First-principles data

| Formula | System | Functional | Remark | Result |
|---|---|---|---|---|
| amorphous InGaZnO4 (cooled at 3 K/ps) | O atom (neighbours In at 2.05 Å (which has 5 O), In at 2.06 Å (4 O), In at 2.17 Å (5 O); 3.0 Å from the defect) at an O vacancy (charge +2; the missing O was bonded to 2 In, 1 Ga and 1 Zn; nearest metals In at 2.4 Å, In at 2.5 Å, Zn at 2.5 Å, Ga at 2.9 Å and Ga at 3.4 Å), 1 eV broadening, energy scale calibrated to ZnO's measured peak | r²SCAN with half a core hole | not checked against measurements; a learned potential made the glass | peak cross-section of the O K-edge absorption (1st of 2 peaks) 1.01 Mb; peak cross-section of the O K-edge absorption (2nd of 2 peaks) 1.03 Mb |
| rearranged form of α-cristobalite SiO2(101) with NH2 | recoil ejection of H from the surface, single recoil event of 5.469 eV, outermost H knocked outward at 0° to the surface normal, 1 H-N bond to the substrate, 1.63 nm² supercell at 0 K | r²SCAN molecular dynamics | - | force pulling the H back (at 1.81 fs) 5.59 eV/Å; force pulling the H back (at 4.56 fs) 2.56 eV/Å; force pulling the H back (at 10.46 fs) 0.34 eV/Å; force pulling the H back (at 17.38 fs) 0.07 eV/Å; force pulling the H back (at 26.19 fs) 0.02 eV/Å |